First-principles data

r2SCAN+D3(BJ) run on trigonal TiMo2S2Se4 (P3m1), -2% uniaxial strain along [1-100] finished: average lateral strain = 0.412 %
DFT (r2SCAN) run on trigonal Sc3As2Se (P-3m1), +1.5% uniaxial strain along [11-20] finished: average lateral strain = -0.359 %
DFT (r2SCAN) run on anti-NiAs-type niobium nitride, -1.5% uniaxial strain along [11-20] finished: average lateral strain = 0.373 %
DFT (PBEsol) run on CsEuTe2 (P63/mmc), +2.4% uniaxial strain along [0001] finished: average lateral strain = -1.017 %
DFT (r2SCAN) run on tetragonal intermetallic Zr4Pd5In (P4/mmm), -1% uniaxial strain along [110] finished: average lateral strain = 0.379 %
DFT (r2SCAN) run on trigonal K3BiAs6Se12 (P-3), +1% uniaxial strain along [1-100] finished: average lateral strain = -0.194 %
DFT (r2SCAN) run on VNi (P4/mmm), +0.5% uniaxial strain along [001] finished: average lateral strain = -0.148 %
DFT (PBEsol) run on hexagonal manganese diboride (MnB2) (P6/mmm), +1.2% uniaxial strain along [0001] finished: average lateral strain = -0.226 %